First-principles data

Crystal	Space group	Case	Functional	Remark	Result	observed
KBa4Sb3O	I4/mcm	+1% uniaxial strain along [001]	MACE-MPA-0 (machine-learned potential)	-	energy relative to the unstrained cell 0.454 meV/atom; uniaxial stress, positive in tension 0.400 GPa	-
TiNiAl	Amm2	-	LDA	-	lattice constant a 7.808 Å; lattice constant b 4.927 Å; lattice constant c 8.256 Å; density 5.585 g/cm³; mean distance to the nearest neighbour 2.449 Å; shortest distance from Ni to its first shell of neighbours 2.334 Å	-
LaAu2Si2	I4/mmm	-	PBE	-	density of states within about 0.2 eV of the Fermi level 0.285 states/eV per atom	-
wurtzite BeO	-	-	MACE-MPA-0 (machine-learned potential)	-	formation energy -2.88 eV per atom	formation enthalpy -611 kJ/mol (298 K)
CaPbTi2O6	P4/mmm	-	PBEsol	-	density 6.206 g/cm³; mean distance to the nearest neighbour 2.102 Å; lattice constant a 5.499 Å; lattice constant c 3.885 Å; mean distance from the Ca site to its 12 nearest neighbours 2.729 Å	-
W2MoS4Se2	-	ultrathin sheet, -1.5% biaxial strain in its plane	PBEsol	doubtful	ionization energy 5.81 eV	-
Cu2O	Pn-3m	-	HSEsol	-	calculated smallest direct gap 2.075 eV	band gap 2.17 eV (cuprite)
ScLuO3	P3m1	+2.4% biaxial strain in the (0001) plane	LDA	-	volume 11.5 Å³ per atom	-